{"formula": "LaVO4", "sg": "No. 88", "case": "temperature: 600", "xc": "Boltzmann equation in PET-MAD, on a structure that the potential relaxed and DFT didn't", "directionally averaged lattice contribution to the thermal conductivity at 600 K (MLFF + BTE) [W m-1 K-1]": 2.62, "BTE-calculated κ_latt in the direction of easiest heat flow at 600 K (ML interatomic potential) [W m-1 K-1]": 2.89, "min. principal κL (600 K, BTE, MLIP) [W m-1 K-1]": 2.08, "κL,max/κL,min at 600 K (MLIP, BTE)": 1.39, "average isotopically pure lattice thermal conductivity at 600 K (BTE, machine-learning potential) [W m-1 K-1]": 2.62, "mean relative phonon linewidth at 600 K (BTE, machine-learning potential) [%]": 4.31}